Relaxed structures from a DFT study of Ca on Al's site next to a vacancy of O in Al2O3 (R-3c)

They can include metastable forms and reference structures, such as a clean host or a free molecule. Learned potentials proposed many of the starting structures, and made any amorphous part.

A periodic cell (Al75CaO113, net moment 1 μB), relaxed in DD-r2SCAN (32.2% exact exchange):
189
Lattice="4.7188 10.8976 -4.2966 7.0782 -9.5354 -4.2966 -11.797 -1.3622 -4.2966" pbc="T T T"
O -0.715 -1.471 -11.821
O 1.636 0.108 -11.823
O -0.912 1.361 -11.828
Al 0 0.007 -10.98
Al 0 -2.719 -10.501
Al -2.352 1.366 -10.497
Al 2.349 1.367 -10.502
O -1.63 -5.334 -9.655
O -3.806 -4.083 -9.66
O 0.901 -4.076 -9.659
O -1.638 -2.835 -9.665
O 3.083 -2.83 -9.667
O -4.007 -1.252 -9.667
O 0.727 -1.254 -9.663
O 5.44 -1.247 -9.671
O -1.456 -0.027 -9.698
O 3.27 0.006 -9.663
O -3.999 1.248 -9.669
O 0.716 1.243 -9.677
O 5.452 1.248 -9.684
O -1.637 2.834 -9.673
O 3.115 2.832 -9.696
O -3.809 4.085 -9.67
O 0.926 4.071 -9.67
O -1.647 5.346 -9.691
Al 4.741 2.725 -8.852
Al -4.721 -5.449 -8.83
Al -0.001 -5.447 -8.826
Al -2.368 -1.364 -8.834
Al 2.363 -1.366 -8.839
Al 7.086 -1.336 -8.834
Al -4.715 2.725 -8.827
Al -2.356 6.802 -8.831
Al -0.005 2.715 -8.74
Al -4.72 -8.173 -8.352
Al 2.343 -4.082 -8.356
Al -4.721 0.001 -8.353
Al -0.02 -0.007 -8.373
Al 4.748 -0.022 -8.385
Al -2.344 4.084 -8.352
Al 2.365 4.075 -8.366
Al -2.363 -4.089 -8.348
Al 9.444 0.003 -8.35
Al -4.717 8.169 -8.349
O -0.78 1.406 -7.583
O 1.546 2.652 -7.596
O -0.724 4.012 -7.572
O -0.918 -9.539 -7.531
O -3.081 -8.287 -7.531
O -5.441 -6.702 -7.528
O -0.727 -6.701 -7.525
O -3.274 -5.455 -7.522
O 1.435 -5.445 -7.514
O -5.443 -4.2 -7.526
O -0.728 -4.198 -7.512
O 3.984 -4.19 -7.518
O -3.085 -2.619 -7.519
O 1.632 -2.607 -7.514
O 6.354 -2.603 -7.514
O -5.635 -1.368 -7.521
O -0.918 -1.376 -7.523
O 3.802 -1.352 -7.519
O 8.53 -1.35 -7.507
O -3.092 -0.12 -7.52
O 1.625 -0.101 -7.493
O 6.365 -0.106 -7.525
O -5.459 1.469 -7.527
O 4.078 1.461 -7.547
O 8.719 1.475 -7.524
O -3.302 2.726 -7.533
O 6.18 2.732 -7.518
O -5.454 3.977 -7.514
O 4.005 3.965 -7.512
O 8.721 3.978 -7.521
O -7.799 5.562 -7.514
O -3.089 5.56 -7.522
O 1.649 5.563 -7.528
O -5.632 6.811 -7.515
O -0.916 6.809 -7.521
O -3.083 8.065 -7.52
Al 2.492 1.34 -6.815
Al -7.073 -6.814 -6.675
Al -2.362 -6.817 -6.681
Al 2.343 -6.808 -6.67
Al -4.718 -2.736 -6.682
Al -0.011 -2.73 -6.684
Al 4.718 -2.724 -6.685
Al 9.444 -2.709 -6.668
Al -7.077 1.363 -6.675
Al -2.374 1.377 -6.705
Al 7.088 1.365 -6.685
Al -4.722 5.447 -6.681
Al 0.001 5.414 -6.694
Al 4.719 5.45 -6.677
Al -2.36 9.538 -6.695
Al 2.364 -9.527 -6.215
Al -4.716 -5.468 -6.198
Al 4.707 -5.454 -6.211
Al -0.006 -5.449 -6.208
Al -7.076 -1.374 -6.204
Al -2.364 -1.361 -6.214
Al 2.348 -1.371 -6.207
Al 7.081 -1.364 -6.21
Al -9.438 2.75 -6.196
Al -4.724 2.716 -6.201
Al 4.738 2.736 -6.215
Al -2.351 6.805 -6.212
Al 2.344 6.812 -6.202
Al 7.084 6.803 -6.203
Ca 0.122 2.533 -5.827
O 3.078 -8.061 -5.364
O 0.916 -6.804 -5.37
O 5.635 -6.815 -5.382
O -1.631 -5.562 -5.371
O 3.078 -5.552 -5.358
O 7.801 -5.565 -5.384
O -8.714 -3.977 -5.372
O -3.998 -3.986 -5.373
O 0.723 -3.983 -5.367
O 5.44 -3.98 -5.379
O -6.167 -2.73 -5.375
O -1.447 -2.727 -5.366
O 3.271 -2.721 -5.37
O -8.718 -1.476 -5.379
O -3.999 -1.487 -5.373
O 0.721 -1.493 -5.359
O 5.439 -1.473 -5.377
O -6.38 0.102 -5.368
O -1.619 0.111 -5.373
O 3.066 0.122 -5.384
O -3.881 1.307 -5.384
O -8.543 1.361 -5.394
O 5.62 1.364 -5.374
O -6.37 2.612 -5.373
O 3.004 2.578 -5.4
O -4.038 4.212 -5.364
O 5.436 4.192 -5.364
O -1.451 5.452 -5.37
O 3.302 5.469 -5.363
O 5.452 6.705 -5.366
O 0.718 6.785 -5.376
O 3.084 8.289 -5.368
O 0.921 9.557 -5.37
O -1.902 2.603 -5.339
O 0.829 4.427 -5.329
Al 4.715 -8.17 -4.532
Al -2.366 -4.096 -4.532
Al 2.363 -4.088 -4.529
Al -0.043 -0.115 -4.457
Al -9.437 -0.002 -4.534
Al -4.746 -0.027 -4.539
Al 4.738 -0.012 -4.537
Al -2.399 4.109 -4.535
Al 2.383 4.132 -4.524
Al 4.719 8.17 -4.53
Al 2.369 -6.804 -4.052
Al 0 -2.769 -4.055
Al -4.716 -2.738 -4.057
Al 4.72 -2.733 -4.059
Al -7.083 1.364 -4.056
Al -2.428 1.381 -4.072
Al 0.02 5.488 -4.066
Al 4.726 5.459 -4.055
Al 2.416 1.317 -4.023
O -0.713 1.264 -3.286
O 1.587 2.799 -3.313
O -0.912 4.079 -3.252
O 1.634 -5.34 -3.217
O -0.913 -4.095 -3.218
O 3.804 -4.088 -3.225
O -3.077 -2.831 -3.23
O 1.636 -2.841 -3.22
O -5.442 -1.259 -3.23
O -0.721 -1.279 -3.201
O 3.991 -1.251 -3.232
O -3.277 -0.003 -3.223
O 1.446 -0.017 -3.216
O -5.453 1.25 -3.216
O 4.012 1.247 -3.223
O -3.115 2.841 -3.18
O 3.793 4.074 -3.233
O 1.651 5.352 -3.175
Al -2.371 -1.366 -2.377
Al 2.366 -1.384 -2.373
Al -0.013 2.728 -2.386
Al 0.007 -0.005 -1.879
O 0.917 -1.367 -1.07
O -1.631 -0.099 -1.084
O 0.724 1.473 -1.089

A periodic cell (Al75CaO113, charge -1), relaxed in DD-r2SCAN (32.2% exact exchange):
189
Lattice="4.7188 10.8976 -4.2966 7.0782 -9.5354 -4.2966 -11.797 -1.3622 -4.2966" pbc="T T T"
O -0.718 -1.471 -11.821
O 1.635 0.108 -11.819
O -0.914 1.361 -11.826
Al -0.001 0.004 -10.979
Al 0 -2.721 -10.504
Al -2.35 1.365 -10.498
Al 2.349 1.366 -10.501
O -1.633 -5.336 -9.655
O -3.804 -4.081 -9.657
O 0.899 -4.081 -9.662
O -1.636 -2.835 -9.664
O 3.083 -2.834 -9.67
O -4.001 -1.253 -9.668
O 0.725 -1.259 -9.67
O 5.438 -1.244 -9.669
O -1.456 -0.028 -9.7
O 3.272 0.002 -9.67
O -3.994 1.25 -9.67
O 0.715 1.242 -9.68
O 5.447 1.249 -9.675
O -1.637 2.838 -9.676
O 3.112 2.834 -9.7
O -3.808 4.086 -9.67
O 0.925 4.075 -9.673
O -1.648 5.351 -9.693
Al -0.003 -5.451 -8.828
Al -4.718 -5.449 -8.828
Al -2.364 -1.363 -8.83
Al 2.36 -1.367 -8.838
Al 7.081 -1.328 -8.834
Al -4.717 2.725 -8.83
Al 4.727 2.721 -8.839
Al -2.354 6.806 -8.83
Al -0.001 2.717 -8.739
Al -4.719 -8.175 -8.356
Al 2.343 -4.087 -8.358
Al -4.722 0.001 -8.355
Al -0.011 -0.006 -8.367
Al 4.727 -0.011 -8.367
Al 9.444 0.007 -8.359
Al -2.346 4.085 -8.355
Al 2.364 4.072 -8.361
Al -2.36 -4.088 -8.348
Al -4.719 8.171 -8.348
O -0.79 1.412 -7.599
O 1.538 2.662 -7.6
O -0.726 4.03 -7.582
O -0.918 -9.538 -7.529
O -3.082 -8.286 -7.529
O -5.439 -6.702 -7.526
O -0.728 -6.702 -7.526
O -3.272 -5.453 -7.52
O 1.435 -5.451 -7.516
O -5.439 -4.2 -7.524
O -0.726 -4.199 -7.514
O 3.986 -4.196 -7.519
O -3.083 -2.618 -7.518
O 1.636 -2.624 -7.52
O 6.359 -2.603 -7.514
O -5.635 -1.365 -7.52
O -0.914 -1.376 -7.523
O 3.812 -1.374 -7.53
O 8.531 -1.345 -7.508
O -3.094 -0.121 -7.522
O 1.643 -0.134 -7.527
O 6.359 -0.105 -7.522
O -5.464 1.469 -7.532
O 4.033 1.462 -7.53
O 8.717 1.476 -7.525
O -3.303 2.724 -7.535
O 6.172 2.727 -7.519
O -5.45 3.978 -7.516
O 4.008 3.977 -7.523
O 8.718 3.977 -7.522
O -7.797 5.566 -7.515
O -3.087 5.559 -7.521
O 1.653 5.571 -7.531
O -5.63 6.81 -7.513
O -0.914 6.815 -7.521
O -3.083 8.062 -7.517
Al -7.071 -6.815 -6.676
Al -2.362 -6.818 -6.679
Al 2.342 -6.813 -6.671
Al -4.717 -2.731 -6.681
Al -0.002 -2.732 -6.68
Al 4.725 -2.729 -6.683
Al 9.446 -2.706 -6.667
Al -7.096 1.349 -6.694
Al 2.414 1.325 -6.724
Al -2.373 1.372 -6.699
Al 7.085 1.366 -6.683
Al -4.72 5.446 -6.68
Al 0.007 5.426 -6.694
Al 4.72 5.455 -6.682
Al -2.364 9.537 -6.688
Al 2.361 -9.53 -6.214
Al -4.716 -5.465 -6.197
Al -0.005 -5.452 -6.207
Al 4.707 -5.459 -6.21
Al -7.088 -1.372 -6.213
Al -2.354 -1.352 -6.204
Al 2.365 -1.377 -6.213
Al 7.083 -1.363 -6.208
Al -9.444 2.742 -6.207
Al -4.729 2.711 -6.202
Al 4.723 2.729 -6.212
Al -2.351 6.807 -6.21
Al 2.348 6.82 -6.203
Al 7.085 6.803 -6.206
Ca 0.096 2.58 -5.848
O 3.077 -8.063 -5.364
O 0.914 -6.811 -5.371
O 5.634 -6.809 -5.373
O -1.631 -5.56 -5.373
O 3.076 -5.556 -5.358
O 7.799 -5.56 -5.377
O -8.712 -3.983 -5.367
O -3.995 -3.984 -5.372
O 0.723 -3.992 -5.367
O 5.445 -3.985 -5.379
O -6.165 -2.727 -5.373
O -1.445 -2.726 -5.371
O 3.28 -2.734 -5.373
O -8.71 -1.483 -5.36
O -3.998 -1.484 -5.372
O 0.74 -1.519 -5.369
O 5.452 -1.482 -5.369
O -6.384 0.099 -5.375
O -1.623 0.121 -5.377
O 3.137 0.074 -5.399
O -3.89 1.305 -5.388
O -8.541 1.361 -5.388
O 5.635 1.364 -5.374
O -6.372 2.609 -5.374
O 3.061 2.615 -5.391
O -4.04 4.21 -5.364
O 5.444 4.197 -5.371
O -1.449 5.452 -5.37
O 3.308 5.479 -5.364
O 5.456 6.708 -5.366
O 0.718 6.799 -5.381
O 3.088 8.294 -5.373
O 0.921 9.559 -5.371
O -1.921 2.604 -5.336
O 0.847 4.449 -5.328
Al 0.078 -0.007 -4.559
Al 4.719 -8.172 -4.535
Al -2.356 -4.092 -4.532
Al 2.358 -4.089 -4.53
Al -9.441 -0.005 -4.539
Al -4.749 -0.023 -4.541
Al 4.735 -0.007 -4.534
Al -2.401 4.106 -4.53
Al 2.398 4.126 -4.522
Al 4.72 8.175 -4.532
Al 2.364 -6.809 -4.054
Al -4.714 -2.733 -4.058
Al 0.002 -2.728 -4.057
Al 4.722 -2.733 -4.059
Al 2.328 1.301 -4.103
Al -7.087 1.362 -4.065
Al -2.406 1.369 -4.068
Al 0.03 5.491 -4.065
Al 4.731 5.462 -4.059
O -0.721 1.278 -3.255
O 1.609 2.836 -3.278
O -0.91 4.083 -3.253
O 1.637 -5.342 -3.217
O -0.907 -4.081 -3.221
O 3.807 -4.092 -3.225
O -3.073 -2.823 -3.233
O 1.641 -2.846 -3.218
O -5.446 -1.258 -3.228
O 4.001 -1.266 -3.218
O -0.713 -1.247 -3.228
O -3.283 -0.001 -3.224
O 1.468 -0.039 -3.168
O -5.459 1.247 -3.216
O 3.98 1.24 -3.239
O -3.115 2.837 -3.177
O 3.804 4.091 -3.227
O 1.655 5.367 -3.174
Al -2.352 -1.354 -2.394
Al 2.371 -1.387 -2.365
Al -0.004 2.729 -2.388
Al 0.012 -0.006 -1.923
O 0.915 -1.37 -1.061
O -1.628 -0.1 -1.086
O 0.722 1.474 -1.083

A periodic cell (Al75CaO113, charge +1), relaxed in r2SCAN:
189
Lattice="4.7594 10.9914 -4.332 7.1392 -9.6175 -4.332 -11.8986 -1.3739 -4.332" pbc="T T T"
O -0.718 -1.483 -11.918
O 1.651 0.11 -11.927
O -0.918 1.374 -11.929
Al 0.001 0.01 -11.074
Al 0 -2.741 -10.583
Al -2.373 1.38 -10.58
Al 2.369 1.38 -10.589
O 5.486 -1.259 -9.752
O -1.468 -0.024 -9.777
O 0.722 1.255 -9.756
O 5.501 1.259 -9.771
O -1.651 2.857 -9.75
O 3.144 2.856 -9.774
O -3.843 4.12 -9.75
O 0.934 4.105 -9.75
O -1.66 5.389 -9.77
O -1.639 -5.374 -9.732
O -3.84 -4.121 -9.742
O 0.912 -4.107 -9.735
O -1.653 -2.858 -9.747
O 3.111 -2.853 -9.746
O -4.045 -1.262 -9.747
O 0.737 -1.259 -9.736
O 3.294 0.011 -9.734
O -4.036 1.257 -9.747
Al -4.764 -5.496 -8.908
Al 0.004 -5.489 -8.896
Al -2.39 -1.377 -8.917
Al 2.387 -1.381 -8.919
Al 7.148 -1.356 -8.908
Al -4.754 2.751 -8.901
Al 4.792 2.753 -8.939
Al -2.378 6.858 -8.908
Al -0.007 2.741 -8.817
Al 4.802 -0.028 -8.464
Al -4.762 -8.241 -8.418
Al -2.385 -4.124 -8.415
Al 2.364 -4.112 -8.421
Al -4.757 0.003 -8.417
Al -0.027 -0.007 -8.446
Al 9.524 -0.001 -8.404
Al -2.363 4.121 -8.419
Al 2.387 4.115 -8.437
Al -4.756 8.238 -8.419
O 1.559 2.676 -7.658
O -0.926 -9.622 -7.596
O -3.108 -8.359 -7.597
O -5.489 -6.76 -7.596
O -0.732 -6.758 -7.587
O -3.304 -5.504 -7.587
O 1.447 -5.485 -7.573
O -5.493 -4.235 -7.591
O -0.736 -4.233 -7.571
O 4.017 -4.221 -7.581
O -3.113 -2.642 -7.582
O 1.641 -2.611 -7.57
O 6.403 -2.625 -7.576
O -5.677 -1.384 -7.584
O -0.93 -1.389 -7.588
O 8.6 -1.366 -7.567
O 3.822 -1.343 -7.573
O -3.115 -0.118 -7.58
O 6.423 -0.109 -7.589
O -0.776 1.418 -7.632
O -5.497 1.484 -7.583
O 4.149 1.476 -7.622
O 8.796 1.488 -7.584
O -3.329 2.753 -7.594
O 6.241 2.76 -7.58
O -5.504 4.009 -7.575
O -0.73 4.031 -7.626
O 4.038 3.989 -7.568
O 8.799 4.014 -7.585
O -7.867 5.606 -7.573
O -3.118 5.609 -7.587
O 1.656 5.602 -7.587
O -5.682 6.871 -7.58
O -0.927 6.863 -7.584
O -3.11 8.139 -7.587
O 1.611 -0.064 -7.513
Al 2.561 1.371 -6.941
Al -2.393 1.398 -6.774
Al -0.007 5.449 -6.752
Al -2.377 9.621 -6.759
Al -7.135 -6.872 -6.732
Al -2.383 -6.876 -6.74
Al 2.364 -6.861 -6.726
Al -4.759 -2.765 -6.74
Al -0.021 -2.75 -6.745
Al 4.75 -2.742 -6.745
Al 9.523 -2.732 -6.727
Al -7.117 1.39 -6.713
Al 7.154 1.375 -6.745
Al -4.764 5.494 -6.74
Al 4.76 5.489 -6.728
Al 2.385 -9.604 -6.264
Al -0.008 -5.494 -6.258
Al 4.748 -5.497 -6.264
Al -2.393 -1.383 -6.279
Al 7.141 -1.377 -6.261
Al 4.797 2.764 -6.273
Al -2.372 6.863 -6.265
Al -4.758 -5.518 -6.249
Al -7.124 -1.385 -6.242
Al 2.353 -1.371 -6.249
Al -4.759 2.745 -6.25
Al -9.509 2.79 -6.226
Al 2.359 6.86 -6.245
Al 7.143 6.861 -6.25
Ca 0.148 2.519 -5.864
O 3.106 -8.127 -5.409
O 0.926 -6.856 -5.415
O 5.686 -6.882 -5.44
O -1.645 -5.609 -5.413
O 3.108 -5.598 -5.404
O 7.871 -5.619 -5.437
O -8.79 -4.005 -5.423
O -4.036 -4.022 -5.42
O 0.731 -4.007 -5.411
O 5.483 -4.01 -5.425
O -6.221 -2.756 -5.42
O -1.46 -2.75 -5.402
O 3.291 -2.731 -5.414
O -8.802 -1.479 -5.448
O -4.03 -1.501 -5.418
O 0.703 -1.471 -5.396
O 5.477 -1.48 -5.427
O -6.428 0.107 -5.404
O -1.619 0.103 -5.422
O 3.023 0.168 -5.416
O -3.901 1.321 -5.426
O -8.619 1.374 -5.445
O 5.658 1.375 -5.418
O -6.42 2.637 -5.414
O -1.893 2.624 -5.39
O 2.981 2.576 -5.448
O -4.069 4.249 -5.409
O 5.478 4.224 -5.403
O 0.813 4.44 -5.375
O -1.467 5.499 -5.415
O 3.324 5.504 -5.404
O 0.722 6.829 -5.412
O 5.493 6.759 -5.412
O 3.099 8.35 -5.397
O 0.924 9.638 -5.411
Al 4.752 -8.238 -4.568
Al -2.398 -4.137 -4.569
Al 2.391 -4.122 -4.57
Al -9.515 0.001 -4.572
Al -4.78 -0.03 -4.577
Al 4.792 -0.016 -4.574
Al -2.416 4.146 -4.581
Al 2.387 4.17 -4.564
Al 4.756 8.234 -4.567
Al -0.172 -0.24 -4.406
Al 2.393 -6.858 -4.083
Al -4.761 -2.766 -4.087
Al -0.002 -2.845 -4.078
Al 4.76 -2.756 -4.093
Al -7.137 1.376 -4.077
Al -2.467 1.407 -4.111
Al 0.01 5.532 -4.099
Al 4.761 5.501 -4.082
Al 2.521 1.35 -3.983
O -0.711 1.257 -3.363
O 1.571 2.783 -3.388
O 3.834 -4.119 -3.252
O -3.111 -2.866 -3.25
O 1.645 -2.861 -3.251
O -5.485 -1.27 -3.258
O 4.018 -1.248 -3.273
O -3.295 -0.006 -3.251
O 1.425 0.013 -3.316
O -0.923 4.111 -3.279
O 3.814 4.094 -3.26
O 1.646 -5.382 -3.243
O -0.93 -4.153 -3.239
O -0.746 -1.355 -3.171
O -5.492 1.263 -3.241
O 4.093 1.263 -3.23
O -3.141 2.871 -3.212
O 1.662 5.382 -3.201
Al -2.42 -1.397 -2.374
Al 2.384 -1.393 -2.408
Al -0.017 2.749 -2.411
Al 0.001 -0.007 -1.848
O 0.929 -1.376 -1.089
O -1.65 -0.1 -1.091
O 0.733 1.484 -1.11

A periodic cell (Al75CaO113, net moment 1 μB), relaxed in r2SCAN:
189
Lattice="4.7594 10.9914 -4.332 7.1392 -9.6175 -4.332 -11.8986 -1.3739 -4.332" pbc="T T T"
O -0.721 -1.484 -11.918
O 1.65 0.109 -11.92
O -0.92 1.373 -11.925
Al 0 0.007 -11.072
Al 0 -2.743 -10.585
Al -2.372 1.378 -10.581
Al 2.369 1.379 -10.586
O 5.487 -1.257 -9.75
O -1.468 -0.027 -9.778
O 0.722 1.253 -9.756
O 5.499 1.259 -9.763
O -1.651 2.859 -9.752
O 3.141 2.857 -9.776
O -1.661 5.392 -9.771
O -1.644 -5.379 -9.734
O -3.839 -4.118 -9.739
O 0.909 -4.112 -9.739
O -1.652 -2.859 -9.745
O 3.11 -2.855 -9.747
O -4.041 -1.263 -9.747
O 0.733 -1.265 -9.742
O 3.298 0.006 -9.743
O -4.033 1.258 -9.748
O -3.842 4.12 -9.749
O 0.934 4.107 -9.749
Al -4.762 -5.496 -8.905
Al -0.001 -5.494 -8.9
Al -2.388 -1.376 -8.91
Al 2.383 -1.378 -8.914
Al 7.147 -1.348 -8.909
Al -4.756 2.749 -8.902
Al 4.781 2.748 -8.927
Al -2.376 6.86 -8.906
Al -0.005 2.739 -8.812
Al 4.788 -0.022 -8.452
Al -4.761 -8.244 -8.419
Al -2.383 -4.124 -8.415
Al 2.364 -4.117 -8.423
Al -4.761 0.001 -8.419
Al -0.019 -0.007 -8.439
Al 9.525 0.003 -8.416
Al -2.364 4.119 -8.419
Al 2.386 4.111 -8.432
Al -4.757 8.24 -8.415
O 1.557 2.678 -7.657
O -0.926 -9.621 -7.593
O -3.108 -8.358 -7.592
O -5.487 -6.76 -7.59
O -0.733 -6.759 -7.587
O -3.302 -5.502 -7.584
O 1.447 -5.491 -7.576
O -5.49 -4.236 -7.588
O -0.734 -4.235 -7.574
O 4.019 -4.227 -7.58
O -3.112 -2.641 -7.581
O 1.646 -2.63 -7.576
O 6.409 -2.625 -7.576
O -5.683 -1.38 -7.583
O -0.926 -1.388 -7.585
O 3.835 -1.364 -7.582
O 8.604 -1.362 -7.569
O -3.118 -0.121 -7.582
O 1.639 -0.102 -7.554
O 6.42 -0.108 -7.587
O -0.784 1.42 -7.644
O -5.505 1.482 -7.589
O 4.111 1.474 -7.61
O 8.794 1.488 -7.586
O -3.33 2.749 -7.594
O 6.233 2.755 -7.58
O -5.5 4.011 -7.576
O -0.731 4.045 -7.634
O 4.04 4 -7.575
O 8.796 4.013 -7.583
O -7.866 5.61 -7.575
O -3.116 5.607 -7.584
O 1.662 5.61 -7.589
O -5.68 6.87 -7.577
O -0.924 6.867 -7.583
O -3.109 8.134 -7.582
Al 2.51 1.354 -6.871
Al -2.392 1.39 -6.763
Al 0.001 5.458 -6.751
Al -2.381 9.62 -6.753
Al -7.133 -6.873 -6.732
Al -2.383 -6.876 -6.738
Al 2.363 -6.867 -6.727
Al -4.759 -2.759 -6.739
Al -0.012 -2.753 -6.741
Al 4.758 -2.748 -6.742
Al 9.525 -2.732 -6.725
Al -7.138 1.375 -6.732
Al 7.15 1.377 -6.742
Al -4.762 5.493 -6.738
Al 4.76 5.497 -6.734
Al 2.385 -9.609 -6.264
Al -0.006 -5.496 -6.257
Al 4.747 -5.501 -6.26
Al -7.138 -1.386 -6.252
Al -2.385 -1.373 -6.264
Al 2.368 -1.382 -6.256
Al 7.142 -1.376 -6.259
Al 4.779 2.76 -6.265
Al -2.371 6.864 -6.262
Al 2.364 6.871 -6.25
Al 7.144 6.861 -6.252
Al -4.757 -5.515 -6.247
Al -4.765 2.739 -6.25
Al -9.518 2.775 -6.244
Ca 0.123 2.555 -5.874
O 3.104 -8.13 -5.408
O 0.924 -6.863 -5.415
O 5.684 -6.874 -5.427
O -1.645 -5.61 -5.415
O 3.105 -5.6 -5.402
O 7.868 -5.613 -5.429
O -8.789 -4.012 -5.416
O -4.033 -4.02 -5.418
O 0.729 -4.016 -5.411
O 5.487 -4.015 -5.423
O -6.22 -2.754 -5.419
O -1.459 -2.751 -5.41
O 3.299 -2.744 -5.415
O -8.793 -1.489 -5.423
O -4.033 -1.499 -5.417
O 0.728 -1.505 -5.404
O 5.486 -1.486 -5.421
O -6.435 0.103 -5.413
O -1.635 0.112 -5.417
O 3.093 0.123 -5.428
O -3.913 1.319 -5.428
O -8.617 1.373 -5.438
O 5.669 1.375 -5.418
O -6.425 2.634 -5.417
O -1.915 2.625 -5.384
O 3.034 2.603 -5.444
O -4.072 4.248 -5.408
O 5.483 4.228 -5.408
O 0.833 4.462 -5.373
O -1.464 5.499 -5.414
O 3.33 5.515 -5.408
O 0.725 6.843 -5.419
O 5.498 6.762 -5.41
O 3.11 8.361 -5.412
O 0.929 9.639 -5.414
Al 4.756 -8.24 -4.571
Al -2.386 -4.132 -4.571
Al 2.384 -4.123 -4.569
Al -9.518 -0.002 -4.574
Al -4.786 -0.027 -4.579
Al 4.779 -0.012 -4.576
Al -2.418 4.143 -4.575
Al 2.402 4.167 -4.563
Al 4.759 8.241 -4.569
Al -0.044 -0.115 -4.496
Al 2.389 -6.863 -4.084
Al -4.757 -2.762 -4.088
Al 0 -2.793 -4.086
Al 4.761 -2.756 -4.091
Al 2.435 1.328 -4.057
Al -7.143 1.375 -4.087
Al -2.448 1.394 -4.104
Al 0.02 5.534 -4.098
Al 4.767 5.506 -4.086
O 3.836 -4.123 -3.251
O -3.103 -2.855 -3.256
O -5.489 -1.269 -3.257
O 4.026 -1.263 -3.258
O -0.72 1.275 -3.313
O 1.6 2.822 -3.343
O -0.92 4.115 -3.278
O 3.825 4.11 -3.259
O 1.648 -5.386 -3.243
O -0.921 -4.131 -3.244
O 1.65 -2.866 -3.247
O -0.728 -1.29 -3.228
O -3.305 -0.003 -3.25
O 1.459 -0.017 -3.241
O -5.5 1.26 -3.242
O 4.045 1.257 -3.249
O -3.142 2.866 -3.207
O 1.666 5.397 -3.201
Al -2.392 -1.377 -2.399
Al 2.387 -1.396 -2.395
Al -0.012 2.752 -2.408
Al 0.008 -0.005 -1.892
O 0.925 -1.379 -1.079
O -1.644 -0.1 -1.093
O 0.731 1.486 -1.098
